Computed values

Crystal & Symmetry & System & Method & Remark & Result \\
\hline
PbCl₂ & P2₁/m & under biaxial strain of +1.5% in the (100) plane, other dimensions fixed & vdW-DF2 & - & E(ε) − E(0) 2.573 meV per atom; average in-plane stress (tensile positive) 0.821 GPa \\
NaCsSeF₆ & P312 & - & r2SCAN0 & - & calculated E_g 6.79 eV \\
CaLaPd2As2 & P-3m1 & +3.6% uniaxial strain along [11-20] & HSE06 hybrid DFT & doubtful & E(ε) − E(0) 9.408 meV per atom \\
TiSi₄C₅ & P3m1 & - & DFT (PBEsol) & without LO-TO splitting & highest phonon wavenumber at q = 0 (without LO–TO splitting) 879 cm-1 \\
BeMg3SeTeS2 & Cm & +0.8% uniaxial strain along [010] & PET-OMat-S+D3(BJ) (machine-learned potential) & - & V/N 23.2 Å3/atom \\
Zn2Ge2P2SbAs & P1 & - & r2SCAN meta-GGA & - & m_h* (harmonic average over directions) 0.142 m₀; largest normal-mode wavenumber at the simulation cell's Brillouin-zone center 363.8 cm-1; alloy formation enthalpy from the Cc parent compounds ZnGePAs and ZnGePSb 12.28 meV per atom \\
ScLuY₆O₂ & Fm3̄m & - & SevenNet-l3i5 (machine-learned potential) & - & Debye temperature derived from elastic moduli 265.4 K \\
GaAu₃Ba₂ & Pmm2 & - & HSE06 hybrid DFT & - & V/N 28.6 Å3/atom \\